Simulation summary

The (001) surface of Zr2InN (Cmcm) (9.2 Å film) was studied in r2SCAN meta-GGA, where its surface energy γ equals 1.28 J m⁻².
the Cu2SiS3 (010) surface (Fdd2, orthorhombic) (d_slab = 16.5 Å) was studied in DFT-LDA (remark: doubtful: it includes the strain energy of another functional's geometry), where its surface energy γ equals 0.64 J m⁻².
the Sr2Ca2SbBiO (100) surface (I4mm, tetragonal) (d_slab = 11.9 Å) was studied in r2SCAN+rVV10, where its surface energy γ equals 1.11 J m⁻².
Within mBEEF, the (110) surface of BaSrAl2 (Cmcm) (8.8 Å film) (remark: doubtful: it includes the strain energy of another functional's geometry) is found to have a surface energy γ of 0.66 J m⁻².
Within BEEF-vdW, the Y2PdGa2 (010) surface (C2/m, monoclinic) (d_slab = 8.6 Å) (remark: doubtful: it includes the strain energy of another functional's geometry) is found to have a surface energy γ of 1.32 J m⁻².
Within WC, the ZrAgAl (110) surface (Cmcm, orthorhombic) (d_slab = 9.1 Å) (remark: doubtful: it includes the strain energy of another functional's geometry) is found to have a surface energy γ of 1.81 J m⁻².
Within optB86b-vdW, the (10-10) surface of Sc3RuPt2 (P-3m1) (15.8 Å film) (remark: doubtful: it includes the strain energy of another functional's geometry) is found to have a surface energy γ of 1.82 J m⁻².
the Ti2Nb2C3N (11-20) surface (R-3m, rhombohedral) (d_slab = 7.7 Å) was studied in optB88-vdW (remark: doubtful: it includes the strain energy of another functional's geometry), where its surface energy γ equals 3.31 J m⁻².
Within mBEEF, the HfH2Se2 (110) surface (C2/m, monoclinic) (d_slab = 13.2 Å) (remark: doubtful: it includes the strain energy of another functional's geometry) is found to have a surface energy γ of 0.30 J m⁻².
Within MS-B86bl, the UGeO4 (001) surface (I41/a, tetragonal) (d_slab = 11.0 Å) (remark: doubtful: it includes the strain energy of another functional's geometry) is found to have a surface energy γ of 0.61 J m⁻².
Within r2SCAN meta-GGA, the Ti2VO6 (010) surface (Pnnm, orthorhombic) (d_slab = 9.9 Å) is found to have a surface energy γ of 0.98 J m⁻².
Within r2SCAN meta-GGA, the (11-20) surface of Ni2Ga2Al (P-3m1) (8.0 Å film) is found to have a surface energy γ of 1.60 J m⁻².
Within r2SCAN meta-GGA, the (100) surface of Ca3Ag2Zn (Cmmm) (7.7 Å film) (remark: doubtful: it includes the strain energy of another functional's geometry) is found to have a surface energy γ of 0.69 J m⁻².
Within WC, the (010) surface of CuHgInTe3 (Cm) (11.1 Å film) (remark: doubtful: it includes the strain energy of another functional's geometry) is found to have a surface energy γ of 0.29 J m⁻².
the ThP2S6 (101) surface (P42/m, tetragonal) (d_slab = 11.3 Å) was studied in PET-OMat-S+D3(BJ) (machine-learned potential), where its surface energy γ equals 0.40 J m⁻².
Within HSE06 hybrid DFT, the NaSrAs (110) surface (F-43m, cubic) (d_slab = 15.1 Å) is found to have a surface energy γ of 0.55 J m⁻².